First-principles data

SiHMe3 adsorbed on bare GaAs(110), associative (non-dissociative) adsorption at 0.74 nm⁻² / r²SCAN+rVV10 / Q_Bader(adsorbate), net: 0.04 e / VL shift upon adsorption: -0.63 eV
BaTiO3 in the perovskite structure with 1 Mg and 2 La substituting for Ti and Ba, respectively, per 8 f.u., most favorable arrangement found, cell and ions relaxed, space group Cm (No. 8), referred to pseudo-cubic axes a ≤ b ≤ c / r²SCAN+rVV10 (remark: this method missed its lab check; functionals disagree on whether it's polar; the cell is polar, so this may be a frozen ferroelectric's response) / soft phonon frequency for polarization along a: 67 cm⁻¹ / soft-mode frequency along the b axis: 156 cm⁻¹ / ω_soft (E ∥ c): 156 cm⁻¹ / ratio of the soft-mode dielectric strength to the ionic permittivity along a: 0.65 / soft-mode share of the b-axis lattice permittivity: 0.20 / relative weight of the soft mode in the phonon part of the permittivity (E ∥ c): 0.20
ferroelectric orthorhombic (Pca2_1) HfO2(001) sandwiched between IrAl(110) electrodes under short-circuit conditions, tFE = 8 cation layers, IrAl (CsCl type) strained to the FE, abrupt interfaces, single domain, P referenced to Fm-3m fluorite / PBEsol on r²SCAN+rVV10 geometries (remark: the same calculation in r2SCAN+rVV10 missed its lab check; sensitive to the k-mesh; includes any change in the interface's bonding) / ferroelectric modulation of the electron barrier height (polarisation away from minus towards the electrode): -0.27 eV
amorphous SiO2 with 2.1 OSiMe3 and 2.1 OH per nm², recoil ejection of Si(CH3)3 from the surface, kick along the outward normal to the group Si(CH3)3 as a whole, which has 1 Si-O bond to the surface and whose Si lies 2.09 Å below the highest atom, 1.45 nm² cell at 0 K, one trajectory after a recoil of 11.59 eV / r²SCAN molecular dynamics (remark: a learned potential made the glass) / largest substrate-atom displacement u_max at the instant the emitted Si(CH3)3 gets clear: 1.64 Å
bare Rh(111) surface, band of the symmetric Rh-N stretch of NH2 bonded to two Rh (2 modes per cell) at the reacting site after the step N2H4 → NH2* + NH2* (N2H4 dissociates at its N-N bond), computational cell 1.0 nm² in area / r²SCAN+rVV10 (remark: such values missed their lab check in r2SCAN+rVV10; the product may have lower forms) / intensity-weighted centroid of the harmonic frequencies: 513 cm⁻¹ / ω_harm (D in place of H): 484 cm⁻¹
gaseous SiMe2(OMe), name: methoxodimethylsilicon / G0W0@ωB97X-D3(BJ)//ωB97X-D3(BJ) (remark: not checked against measurements) / binding energy of occupied level 1, counted from the highest, with levels of like energy grouped: 7.5 eV / binding energy of occupied level 2, counted from the highest, with levels of like energy grouped: 10.6 eV / binding energy of occupied level 3, counted from the highest, with levels of like energy grouped: 10.9 eV / binding energy of occupied level 4, counted from the highest, with levels of like energy grouped: 11.2 eV / binding energy of occupied level 5, counted from the highest, with levels of like energy grouped: 11.6 eV / binding energy of occupied level 6, counted from the highest, with levels of like energy grouped: 11.9 eV
the transition state for diffusion of F into the stepped Ir(211) surface, the most weakly bound atom of an adsorbed layer of 9.6 F atoms/nm² (7 per cell), with the others left on the surface, between its most stable site up to 2.15 Å deep and that 2.15 to 4.3 Å deep / rev-vdW-DF2 (remark: the saddle leads to a state with a displaced host atom) / magnitude of the largest host-atom displacement from all F in the simulation cell: 0.99 Å / energy cost of the host-lattice distortion caused by all F atoms in the cell together: 4.65 eV
reaction Ti(CH3)Cl3* → TiCl3* + CH3* on Al-terminated γ-TiAl(110) precovered with 3.7 CH3CH(CH2)CH3 per nm², slab area 1.37 × 10⁻¹⁴ cm² per cell / RPBE//rev-vdW-DF2 (remark: the saddle has no imaginary mode on a rigid slab; the layer rearranges into a higher form than its reference, and a lower one may exist; may include a further rebuilding of the surface; any barrier to entering the layer is left out) / TS energy vs. gas-phase reactant: 2.64 eV
AlSb [F-43m], Si on Al's site at the Sb core of the 30° Shockley partial, Burgers vector 1/6⟨112⟩, line along ⟨110⟩, glide plane (111), core structure: glide set, with its core atoms paired along the line, one defect per 17.5 Å of line / HSE06 on r²SCAN geometries (remark: not checked against measurements) / stable q (core site, EF − EV = Eg/2): -1 e / lowest-formation-energy charge state in the bulk crystal, EF at midgap: 1 e / Fermi level above the bulk VBM at which the defect in the bulk changes between charge states +1 and 0: 1.47 eV / Fermi level above the bulk VBM at which the defect in the bulk changes between charge states 0 and -1: 1.53 eV
Re [P6_3/mmc], free-standing 0.63 nm thick (10-11) film, 6 atomic layers, both surfaces Re-terminated and cleaved 0.35 Å above the next layer, T = 300 K, transport along [11-2-3] / PBEsol on rescaled r²SCAN geometries (remark: not checked against measurements) / width-normalized ballistic conductance: 7.53 G₀/nm / conductance per unit cross-section in the ballistic limit: 0.926 ×10¹⁵ S/m² / ballistic conductance per unit area relative to bulk: 0.650 / conductivity ratio σ/σ_bulk assuming equal, constant relaxation times: 0.293
Nb diffusion along the coincidence interface of Ru(0001) with Ti-terminated TiN(111), matched at 16:13 surface cells, rotated by 13.9°, TiN strained by 0.3% and 0.3% / r²SCAN (remark: this method missed its lab check; an idealized interface) / E_seg relative to the most stable bulk Ru site (negative = bound): -0.19 eV
oxygen vacancy near the Al2O3/In0.5Ga0.5As(110) interface, 2.5 Å into the amorphous Al2O3 from interface 2, the lower (110) face of In0.5Ga0.5As against Al2O3, at a site bonded to 3 Al / HSE06 (remark: one site in one model) / spin-only total magnetic moment of the supercell, charge state +1: 1 μ_B / smallest Al-Al interatomic distance across the vacant site (charge state +1): 3.80 Å / largest Hirshfeld-projected spin on any one atom, an Al atom, charge state +1: 0.52 μ_B
cubic TaC, iron incorporated on the tantalum sublattice (Fe(Ta)) / PBEsol (remark: not checked against measurements) / ΔEf at a hydrostatic volume change ΔV/V0 = -1.5%: -88 meV / ΔEf at a hydrostatic volume change ΔV/V0 = +1.5%: 75 meV / strain-induced change in formation energy, (001) biaxial strain of +2%: 107 meV / change in defect formation energy at -1% strain under uniaxial stress along [100]: -51 meV / change in defect formation energy at +1% strain under uniaxial stress along [100]: 27 meV
SiH2I2 adsorbed on Ru/Si-terminated CsCl-type RuSi(110) precovered with 16.5 Ru per nm², slab area 0.97 × 10⁻¹⁴ cm² per cell / r²SCAN+rVV10//rev-vdW-DF2 (remark: the same calculation in rev-vdW-DF2 missed its lab check on clean surfaces; may include the slab's own magnetism; the program warned about an electronic state; an adsorbed state may be short-lived; it may split as it lands; it binds differently on the clean surface) / coverage-induced change in adsorption energy from the clean surface (positive if weaker): 0.13 eV
amorphous mixed oxide of indium, gallium and zinc in the atomic proportions 1:3:6, O atom (bonded to 1 In and 3 Zn; 3.10 Å from the defect) at an O vacancy holding two H (charge +2; as one H on metal and a hydroxyl; the missing O was bonded to 4 Zn; nearest metals Zn at 1.8 Å, Zn at 2.1 Å, Zn at 2.7 Å, Zn at 2.9 Å and Ga at 3.5 Å) / r²SCAN (remark: not checked against measurements; a learned potential made the glass; without the cell's charged background, about 0.2 eV higher per unit of positive charge; with the core hole its sign may differ) / initial-state O 1s core-level shift (CLS) from the mean O binding energy in the defect-free film: 0.40 eV / change in the atom's initial-state O 1s binding energy on introducing the defect: 0.17 eV
hydroxylated monoclinic ZrO2 (-111) facet with 4.5 μ-OH groups per nm², surface O atom (bonded to 3 Zr, and to P of the adsorbate; 0.6 Å below the adsorbate-free surface's top heavy atom) beside reacted PCl3 (split into ClP (on O) and 2 × Cl (on Zr)), coverage 0.75 × 10¹⁴ cm⁻² / r²SCAN ΔSCF on r²SCAN+rVV10 geometries (remark: its lab check passed, but had no case like this; other products may be lower) / BE(O 1s) relative to E_vac of the surface prior to adsorption (single-line experimental calibration): 536.44 eV / O 1s CLS relative to the substrate component: 1.78 eV / initial-state term of ΔEB(O 1s) relative to the substrate line: 1.36 eV / final-state component of the O 1s CLS (referenced to the substrate line): 0.42 eV